First-principles data

3R-gallium monoselenide ((0001) in-plane biaxial strain of +1%) was studied in SevenNet-0+D3(BJ) (machine-learned potential), where its lowest optical phonon at the zone centre (negative if imaginary) equals 45.06 cm⁻¹.
cubic perovskite calcium hafnium oxide was studied in DFT (PBE), where its lowest optical phonon at the zone centre (negative if imaginary) equals -154.8 cm⁻¹, its mean electronic relative permittivity equals 4.420, its long-wavelength refractive index (mean over directions) equals 2.102 and its birefringence (extraordinary less ordinary index) equals 0.000.
Within MACE-MPA-0 (machine-learned potential), zincblende gallium monoarsenide ((110) in-plane biaxial strain of +2%) is found to have a lowest optical phonon at the zone centre (negative if imaginary) of 234.6 cm⁻¹.
Within SevenNet-l3i5 (machine-learned potential), tetragonal disodium disilicate (space group #123) is found to have a lowest optical phonon at the zone centre (negative if imaginary) of 179.3 cm⁻¹.
Within PET-OMAD-S (machine-learned potential), Y2BAlN4 (space group Pmm2) is found to have a lowest optical phonon at the zone centre (negative if imaginary) of -465.7 cm⁻¹.
Within MACE-MPA-0 (machine-learned potential), rhombohedral ZrCoGe₂Si₂ (space group #160) is found to have a lowest optical phonon at the zone centre (negative if imaginary) of 109.7 cm⁻¹.
orthorhombic ordered Sc₀.₇₅Al₀.₂₅N (space group #65) (under uniaxial strain of +1% in the [001] direction) was studied in DFT-LDA, where its lowest optical phonon at the zone centre (negative if imaginary) equals 163.2 cm⁻¹.
Within DFT (PBE), orthorhombic bismuth orthoniobate (space group #65) is found to have a lowest optical phonon at the zone centre (negative if imaginary) of -208.0 cm⁻¹.
tetragonal RbCd₂AsS (space group #119) was studied in PBE+D3(BJ)+U, where its lowest optical phonon at the zone centre (negative if imaginary) equals 10.88 cm⁻¹.
Within rigid-ion Morse (force field), TiSnSi2O8 (space group Pmmm) is found to have a lowest optical phonon at the zone centre (negative if imaginary) of -202.1 cm⁻¹.
hexagonal AlCu (space group #187) ((0001) in-plane biaxial strain of +1.6%) was studied in PBEsol+D3(BJ)-ATM, where its lowest optical phonon at the zone centre (negative if imaginary) equals 188.8 cm⁻¹.
L12 NbRu₃ ((001) in-plane biaxial strain of -1.6%) was studied in r2SCAN meta-GGA, where its lowest optical phonon at the zone centre (negative if imaginary) equals 138.6 cm⁻¹.
Within GFN1-xTB (tight binding), a two-dimensional (2D) nanosheet of carbon (uniaxial strain ε_yy = -0.5%, y in-plane and ⊥ shortest lattice vector) is found to have a lowest optical phonon at the zone centre (negative if imaginary) of 765.6 cm⁻¹.
B2 ruthenium monoaluminide ((001) in-plane biaxial strain of +1.2%) was studied in revTPSS, where its lowest optical phonon at the zone centre (negative if imaginary) equals 316.1 cm⁻¹.
Within DFT (PBEsol), cubic ordered K₀.₇₅Rb₀.₂₅NaSe (space group #215) is found to have a lowest optical phonon at the zone centre (negative if imaginary) of 39.63 cm⁻¹.
cubic rubidium bromide (space group #221) (+2.25% shear, axes [001] and [110]) was studied in DFT-LDA, where its lowest optical phonon at the zone centre (negative if imaginary) equals 83.00 cm⁻¹, its mean electronic relative permittivity equals 3.172 and its long-wavelength refractive index (mean over directions) equals 1.781. Experiment gives unstrained RbBr (Fm-3m) an electronic permittivity of 2.34 (square of refractive index) and a refractive index of 1.553 (single crystal, at 589 nm, 298 K).
Within DFT (PBEsol), tetragonal TlNaBa₂I₆ (space group #123) is found to have a lowest optical phonon at the zone centre (negative if imaginary) of -73.55 cm⁻¹.
Within PET-MAD-S 1.6 (machine-learned potential), PNbSe4 (space group Cmmm) is found to have a lowest optical phonon at the zone centre (negative if imaginary) of -123.9 cm⁻¹.
Within DFT (PBE), CsCl-type RuSi (space group Pm-3m) (+2.4% shear strain between [001] and [110]) is found to have a lowest optical phonon at the zone centre (negative if imaginary) of 191.4 cm⁻¹.
Within DFT-LDA, trigonal Cd₃Se₂Te (space group #156) ((0001) in-plane biaxial strain of +3%) is found to have a lowest optical phonon at the zone centre (negative if imaginary) of 28.27 cm⁻¹.
Within PET-OMat-S+D3(BJ) (machine-learned potential), perovskite lutetium chromite (remark: not the ground state) is found to have a lowest optical phonon at the zone centre (negative if imaginary) of 75.69 cm⁻¹.
Within DFT-LDA, rhombohedral ordered Sc₀.₅Ga₀.₅N (space group #166) is found to have a lowest optical phonon at the zone centre (negative if imaginary) of 139.8 cm⁻¹, a mean electronic relative permittivity of 8.889, a long-wavelength refractive index (mean over directions) of 2.981 and a birefringence (extraordinary less ordinary index) of -0.062.
Within r2SCAN meta-GGA, orthorhombic ordered Mg₀.₃₇₅Hg₀.₃₇₅Zn₀.₂₅Se (space group #35) is found to have a lowest optical phonon at the zone centre (negative if imaginary) of 19.65 cm⁻¹.
Within PET-OMAD-S+D3(BJ) (machine-learned potential), 2H-silver indium oxide ((0001) in-plane biaxial strain of -1%) is found to have a lowest optical phonon at the zone centre (negative if imaginary) of 23.18 cm⁻¹.
O3-NaCoO2 (space group R-3m) (-4.5% uniaxial strain along [0001], other dimensions held) was studied in DFT (PBEsol), where its lowest optical phonon at the zone centre (negative if imaginary) equals 234.9 cm⁻¹.
orthorhombic Hf₂TiO₆ (space group #71) was studied in SevenNet-l3i5 (machine-learned potential), where its lowest optical phonon at the zone centre (negative if imaginary) equals -135.1 cm⁻¹.
Within PET-OMAD-S (machine-learned potential), trigonal In₂GaNAs₂ (space group #156) is found to have a lowest optical phonon at the zone centre (negative if imaginary) of 35.50 cm⁻¹.
InGa2AlSb4 (space group Pm) was studied in PET-OMAD-S (machine-learned potential), where its lowest optical phonon at the zone centre (negative if imaginary) equals 40.47 cm⁻¹.
Within DFT-LDA, trigonal AlBNP (space group #156) is found to have a lowest optical phonon at the zone centre (negative if imaginary) of 180.0 cm⁻¹.
Within DFT (PBE), hexagonal LiMgPt₄ (space group #174) is found to have a lowest optical phonon at the zone centre (negative if imaginary) of 70.64 cm⁻¹.
Within DFT (PBEsol), tetragonal HfTeF₂ (space group #123) ((001) in-plane biaxial strain of -2%) (remark: doubtful) is found to have a lowest optical phonon at the zone centre (negative if imaginary) of -114.2 cm⁻¹.
hcp metallic silver was studied in GFN1-xTB (tight binding), where its lowest optical phonon at the zone centre (negative if imaginary) equals 66.62 cm⁻¹.